[WC] Zr₃Ti₃Sn₂ (P-6m2), 1 + 1 superlattice: mean density of states in a window of roughly ±0.4 eV centred on EF = 1.183 states/eV per atom
[SCAN] AlB2-type yttrium diboride: mean density of states in a window of roughly ±0.4 eV centred on EF = 0.295 states/eV per atom